Computed values

r²SCAN gives In2 Mo1 O6(001) (P4_2/mnm, no. 136) (d_slab = 9.6 Å) a surface energy per unit area of 1.33 J/m^2.

DFT-LDA gives rhombohedral NaNbO3(11-20) (R3c, no. 161) (d_slab = 10.8 Å) a surface energy per unit area of 1.17 J/m^2.

GGA-PBE gives As2 In4 N1 P1(010) (Cm, no. 8) (d_slab = 10.3 Å) a surface energy per unit area of 0.42 J/m^2.

PET-MAD-S 1.6 (machine-learned potential) gives Au1 Cu1 Sn2(11-20) (P-3m1, no. 164) (d_slab = 8.6 Å) a surface energy per unit area of 0.85 J/m^2.

MACE-MPA-0 (machine-learned potential) gives w-AlN(10-10) (d_slab = 13.6 Å) a surface energy per unit area of 2.01 J/m^2.

GGA-PBE predicts that As3 In4 Sb1(11-20) (P3m1, no. 156) (d_slab = 11.1 Å) has a surface energy per unit area of 0.33 J/m^2.

MACE-MPA-0+D3(BJ) (machine-learned potential) gives Ni1 Ru1 Si2(001) (P2_1, no. 4) (d_slab = 4.6 Å) a surface energy per unit area of 2.34 J/m^2.

PET-OMAD-S (machine-learned potential) gives Ga1 In1 P1 Sb1(11-20) (R3m, no. 160) (d_slab = 4.3 Å) a surface energy per unit area of 0.35 J/m^2.

DFT-LDA gives rutile TiO2(100) (P4_2/mnm, no. 136) (d_slab = 4.6 Å) (remark: doubtful: it includes the strain energy of another functional's geometry) a surface energy per unit area of 0.99 J/m^2. Experiment gives TiO2 (rutile, P42/mnm) a mean surface energy of 2.2 J/m² (calorimetry).

PET-OMAD-S (machine-learned potential) predicts that Cu1 Ga2 N4 Si1(11-20) (P-6m2, no. 187) (d_slab = 6.4 Å) has a surface energy per unit area of 1.83 J/m^2.

rVV10 predicts that the (110) surface of ThGeO4 (I41/amd) (12.8 Å film) (remark: doubtful: it includes the strain energy of another functional's geometry) has a surface energy per unit area of 1.29 J/m^2.

GGA-PBE predicts that the (110) surface of zinc-blende InP (F-43m) (6.2 Å film) (remark: doubtful: it includes the strain energy of another functional's geometry) has a surface energy per unit area of 0.63 J/m^2. Experiment gives the (110) surface of InP (F-43m) a surface energy of 0.86 J/m² ((110) face, fracture surface energy).

MACE-MPA-0 (machine-learned potential) gives D011 NiAl3(010) (d_slab = 11.0 Å) a surface energy per unit area of 1.46 J/m^2.

r²SCAN predicts that fcc Th(110) (d_slab = 8.8 Å) has a surface energy per unit area of 1.31 J/m^2.

CHGNet 0.3.0 (machine-learned potential) gives Cd1 Hg3 Mg1 S5(100) (Imm2, no. 44) (d_slab = 6.2 Å) a surface energy per unit area of 0.18 J/m^2.

SevenNet-l3i5 (machine-learned potential) predicts that Ge2 Th1(100) (Cmmm, no. 65) (d_slab = 4.0 Å) has a surface energy per unit area of 0.92 J/m^2.

r²SCAN gives the (010) surface of MgPbS2 (Pmmn) (14.2 Å film) a surface energy per unit area of 0.22 J/m^2.

rigid-ion Morse (force field) gives quartz-type GeO2(0001) (d_slab = 5.7 Å) a surface energy per unit area of 2.29 J/m^2.

DFT-LDA predicts that As2 In3 Sb1(100) (I-4m2, no. 119) (d_slab = 8.8 Å) (remark: doubtful: it includes the strain energy of another functional's geometry) has a surface energy per unit area of 0.57 J/m^2.

WC predicts that C2 Hf1 Si1(11-20) (R3m, no. 160) (d_slab = 8.3 Å) (remark: doubtful: it includes the strain energy of another functional's geometry) has a surface energy per unit area of 1.80 J/m^2.

PET-OMat-S (machine-learned potential) gives Li1 P1 S4 Zn1(100) (I-4, no. 82) (d_slab = 11.4 Å) a surface energy per unit area of 0.23 J/m^2.

GGA-PBE gives In1 N1(110) (F-43m, no. 216) (d_slab = 5.4 Å) a surface energy per unit area of 1.31 J/m^2.

GGA-PBE predicts that Ag1 Co2 Ta1(110) (Fm-3m, no. 225) (d_slab = 6.4 Å) has a surface energy per unit area of 1.98 J/m^2.

MACE-MPA-0 (machine-learned potential) predicts that N3 Sc2 Y1(001) (Cmcm, no. 63) (d_slab = 4.7 Å) has a surface energy per unit area of 0.92 J/m^2.